compound	symmetry	system	theory	remark	result
nickel monoaluminide	No. 221	freestanding 1.21-nm-thick (110)-oriented thin film, slab of 6 atomic layers, ordered Cl adlayer (8.6 atoms/nm²) on the top surface, 300 K, transport along [001]	RPBE on rescaled r2SCAN geometries	not checked against measurements; the adsorbed atoms are so close that they probably repel and overlap	ballistic conductance per width (Fermi level shifted by -0.2 eV) 13.1 G₀/nm; ballistic conductance per width (Fermi level shifted by -0.1 eV) 13.7 G₀/nm; ballistic conductance per width (Fermi level shifted by +0.1 eV) 13.8 G₀/nm; ballistic conductance per width (Fermi level shifted by +0.2 eV) 13.0 G₀/nm
vacant oxygen site near the boundary between (11-20)-oriented ZnO and its amorphous Al2O3 overlayer	-	5.3 Å into the amorphous Al2O3 from interface 1, total charge +1, reaction: H in the O vacancy → the vacancy + H on a nearby anion	HISS + transition-state theory with a kT/h prefactor	one path at one site in one model; the products have a lower arrangement; not checked against measurements	log10 of the zero-point-corrected reverse rate per second (at 125 °C) -1.2; log10 of the zero-point-corrected reverse rate per second (at 400 °C) 4.8
bare α-Al2O3(0001)	-	etch step *OH + *OH → *O + H2O(g) (H2O forming from OH and a neighbouring OH; once the site has reacted with 2 HCl), 1.37 nm² cell	RPBE//r2SCAN+rVV10	not checked against measurements; the initial surface may have a lower form	reaction energy (to the separated products) 1.61 eV; reaction energy (to the adsorbed products, before desorption) 1.09 eV
hydrogen interstitial defect in a-In-Zn-O, In/Zn = 2/1	-	N = 168 atoms, sample 2	HISS	a learned potential made the glass; the activation energy is too high, to judge by measurements	long-range migration barrier from the deepest site (charge +1) 1.49 eV
reaction Rh(cod)(Cp)* → Rh(cyclo[CCHCHCHCH])(cod)* + H* on Rh(111) precovered with 5.7 NH per nm²	-	1.57 nm² cell, cod: 1,5-cyclooctadiene	rev-vdW-DF2	-	C-H distance in the transition state (breaking bond) 1.58 Å; magnitude of the transition state's imaginary frequency (rigid slab) 741 cm-1; net Bader charge on the adsorbate in the transition state -0.15 e; zero-point correction to the forward barrier -0.21 eV
alpha-gallium oxide	No. 167	H interstitial, defects of charge +1 at 1 × 10²⁰ cm⁻³, no scattering by free electrons or holes	r2SCAN + T-matrix and Boltzmann transport	this method missed its lab check on dopants that give free carriers; the defect's scattering is probably a little low	mean phonon-defect scattering rate (1.5 THz) 0.64 ns⁻¹; mean phonon-defect scattering rate (2 THz) 2.5 ns⁻¹; mean phonon-defect scattering rate (3 THz) 28 ns⁻¹; mean phonon-defect scattering rate (4 THz) 48 ns⁻¹; mean phonon-defect scattering rate (6 THz) 40 ns⁻¹; mean phonon-defect scattering rate (8 THz) 80 ns⁻¹
amorphous SiO2 with 4.1 Si-CH3 per nm²	-	one impact of a neutral 25 eV Ar atom, incident along the normal, aimed at a point 0.1 Å from the highest Si atom, on a line that passes 1.28 Å from H 1.7 Å above the top and 1.40 Å from C 0.8 Å above the top, slab at 0 K, depths below the host's highest atom, negative above it	r2SCAN molecular dynamics	the total energy wasn't well conserved; one trajectory, not a mean; a learned potential made the glass	gain in potential energy (at 37.2 fs) 13.15 eV; gain in potential energy (at 54.2 fs) 11.79 eV; gain in potential energy (at 70.6 fs) 11.29 eV; gain in potential energy (at 85.6 fs) 11.70 eV; gain in potential energy (at 116 fs) 12.51 eV; gain in potential energy (at 130.8 fs) 10.46 eV
Ga dangling bond back-bonded to three N atoms near the interface of SiO2 on the polar faces of Al0.25Ga0.75N	-	0.6 Å into the Al0.25Ga0.75N from interface 1, the metal face, (0001), of Al0.25Ga0.75N against SiO2, total charge +1, reaction: Ga-H + H on an anion → bare Ga + H2	HSE06	one path at one site in one model; the reactants have a lower arrangement; not checked against measurements	energy of the initial state relative to the neutral dangling bond alone, H2 in the gas and a hole at the valence edge of Al0.25Ga0.75N -3.35 eV
a-In–Ga–Zn–O with cation ratio In:Ga:Zn = 2:1:1	-	Ga atom (bonded to 5 O; 3.90 Å from the defect) at an O vacancy (charge 0; the missing O was bonded to 4 In; nearest metals In at 1.7 Å, In at 1.9 Å, In at 2.4 Å, In at 2.7 Å and In at 3.6 Å)	r2SCAN	not checked against measurements; a learned potential made the glass; with the core hole its sign may differ	initial-state Ga 1s binding-energy shift (relative to its element's mean in the defect-free film) -0.18 eV; initial-state Ga 1s binding-energy shift (relative to the same atom without the defect) 0.18 eV
loss of one F atom from adsorbed RuOF to the Ru(0001) surface, leaving RuO* and F*, at a nitrogen precoverage of 5.9 atoms per nm²	-	surface cell area 1.02 nm²	harmonic transition-state theory on RPBE//rev-vdW-DF2	the barrier may be too high, as the path starts above the reactants' lowest state	log10 of the forward rate constant in s⁻¹ (200 °C) -1.5; log10 of the forward rate constant in s⁻¹ (300 °C) 0.9; log10 of the forward rate constant in s⁻¹ (400 °C) 2.5; log10 of the backward rate constant in s⁻¹ (300 °C, per site at unit coverages) -1.2
amorphous In-Ga-Zn oxide (In:Ga:Zn = 5:1:6)	-	Zn atom (bonded to 4 O; 3.81 Å from the defect) at an O vacancy (charge 0; the missing O was bonded to 2 In and 2 Zn; nearest metals Zn at 2.1 Å, In at 2.3 Å, Zn at 2.3 Å, In at 2.5 Å and Zn at 2.9 Å)	HSE06 on r2SCAN geometries	such values missed their lab check; a learned potential made the glass; it may ionize in a larger cell	quadrupole coupling C_Q of ⁶⁷Zn -11.5 MHz
Cu (111), bare	-	Hf(NO3)4 adsorbed, 0.88 nm² supercell	r2SCAN+rVV10	the adsorbed molecule has a nearly broken bond	shortest distance from the molecule's O to the surface's Cu 1.96 Å; elongation of the molecule's most stretched N-O bond on adsorption 22 %; net Bader charge of the adsorbed molecule -1.46 e
monoclinic zirconia	-	Ti at the Zr position, energetically preferred configuration in each charge state	DD-r2SCAN	not checked against measurements	relaxation volume (charge -1, Fermi level at the valence band top) -1.2 Å³; relaxation volume (charge -1, Fermi level at the conduction band bottom) -1.5 Å³
O vacancy near the interface of amorphous Al2O3 on bixbyite In2O3(001)	-	5.2 Å into the amorphous Al2O3 from interface 1, at a site bonded to 3 Al, Fermi level at the VBM of bixbyite In2O3, against O2 molecules	r2SCAN	one site in one model; not checked against measurements	formation energy (charge 0) 7.06 eV
anatase titanium dioxide	-	vanadium at the Ti position, energetically preferred configuration in each charge state	DD-r2SCAN	not checked against measurements	relaxation volume (charge -1, Fermi level at the valence band top) 1.3 Å³; relaxation volume (charge -1, Fermi level at the conduction band bottom) 1.5 Å³
wurtzite zinc oxide	No. 186	H interstitial next to N at the O position, charge +1, spin 1/2, about Cs symmetry, nucleus: H with 1 N at 1.03 Å, part of the defect, 1.03 Å from the atom with the most spin	HSE06	-	isotropic ¹H hyperfine coupling a -47.1 MHz; axial ¹H hyperfine coupling b (A∥ = a + 2b) 24.6 MHz; net spin on the atom (in its Voronoi cell) 0.051 electrons; net s spin on the atom (in its PAW sphere) -0.011 electrons; net p spin on the atom (in its PAW sphere) 0.008 electrons